Computed values

According to r²SCAN, Mn5Al (C2/m, #12) has a K_0 of 74 GPa.

According to r²SCAN, Rb2Cu2SnTe4 (Fmm2, #42) has a K_0 of 24 GPa.